- Ca6AlCr3Si6O24 in C2/c, no. 15: r2SCAN+U shear modulus of elasticity 98 GPa, Young's modulus (Y) 246 GPa
- La3ZnGaGe4 in Cm, no. 8: r2SCAN shear modulus of elasticity 45 GPa, Young's modulus (Y) 111 GPa
- orthorhombic dimolybdenum carbide: r2SCAN density 9.09 g/cm³, signed distance to the hull of all other phases (positive above) -27 meV per atom, E_coh per atom 6.42 eV per atom, density of states at the Fermi level 0.52 per eV per atom [experiment: density = 9.18 g/cm³ (β, orthorhombic); Mo2C (β, hexagonal, P63/mmc): cohesive energy = 7.18 eV per atom (atomization energy from thermochemical data at 298 K)]
- Zr5In3C in P63/mcm, no. 193, (11-20)-oriented surface: r2SCAN WF 4.49 eV
- chalcopyrite cadmium tin phosphide in I-42d, no. 122: r2SCAN density 4.77 g/cm³, signed distance to the hull of all other phases (positive above) -27 meV per atom, E_coh per atom 2.95 eV per atom [experiment: density = 4.86 g/cm³ (chalcopyrite, from lattice constants)]
- Mn3Pt7 in C2/m, (100) surface: r2SCAN surface energy γ 1.76 J m-2
- Ta2O5 in Pmmn: an independent-particle absorption spectrum (r2SCAN, shifted to HSE06's gap) calculated absorption onset offset E_onset − Eg 0.93 eV, birefringence value (Δn) at λ = 589 nm 0.291, RI at 589 nm 2.14 [experiment: Ta2O5 (phase not stated): refractive index = 2.28 (at 400 nm)]
- Na2Sr4N in I41/amd, no. 141: r2SCAN magnetic moment 0.00 μ_B/atom
- ErZnAl in P63/mmc, no. 194: r2SCAN second-largest principal plasma energy ħω_p as a fraction of the largest 1, integrated solar absorptance A_sol of an optically flat surface 43 %, T_vis (daylight, 200 nm thick film) 0.00 %, localised surface plasmon Q factor (−ε1/ε2) for 555 nm light 0.19, reflectance (555 nm) 44 %, polarization contrast in reflectance at 555 nm 20 points
- chalcopyrite AgInS2 in I-42d, temperature: 600, bands: hse06, carriers: electrons, doping: 19: AMSET without the carriers' screening of phonons (r2SCAN's bands fitted to HSE06's, with spin-orbit coupling) electron mobility at 600 K (AMSET) 115 cm²/Vs, electron mobility μe at 600 K along the second-highest-mobility axis (AMSET) 110 cm²/Vs, relative contribution of polar optical phonons to electron scattering in the pure crystal at 600 K 93 %, polar optical phonon scattering rate of electrons in the pure crystal at 600 K 74.2 per ps, electron mobility at n = 10¹⁹ cm⁻³ and 600 K (AMSET) 86 cm²/Vs, AMSET n-type conductivity at 600 K for n = 10¹⁹ cm⁻³ 137 S/cm
- RbAlP in C2/m, no. 12: the Bethe-Salpeter equation for an X-ray absorption spectrum (on r2SCAN's bands) BSE absorption cross-section at the first P K-edge peak 0.24 Mb
- Pd2AsSe in P21/c, no. 14, (100)-oriented surface: r2SCAN WF 5.14 eV